At the r²SCAN level, an O vacancy with added S near the interface of monoclinic HfO2(001) on amorphous SiO2 (0.2 Å into the monoclinic HfO2 from interface 1) (remark: one site in one model; not checked against measurements) shows a dissociation energy for release of a free S atom, defect charge q = 0 in both initial and final states of 5.18 eV and a binding energy (positive if bound) relative to a free S atom (Fermi level at the CBM of monoclinic HfO2) of 5.07 eV.